Calculated properties

formula & symmetry & case & theory & remark & result \\
\hline
molybdenum & Im$\bar{3}$m, No. 229 & atomic boron adsorbed on the (110) surface, (5 4 $\bar{1}$) vicinal, unreconstructed, [1$\bar{1}$1] step direction, terrace width 11.5 Å, 1 B/8.1 Å of step, B at step with 2 Mo(foot) + 1 Mo(terrace) + 1 Mo(edge) neighbours & RPBE on rescaled PBEsol geometries & not checked against measurements & relative energy ΔE with respect to the most favorable terrace site -0.39 eV \\
TiC & Fm-3m & Ca on Ti's site, rich limits set by the pure elements or spontaneous vacancies, ignoring other compounds & optB86b-vdW on r²SCAN geometries & not checked against measurements & heat of solution of bulk calcium at the Ti-rich limit 4.29 eV; heat of solution of bulk calcium at the C-rich limit 3.42 eV \\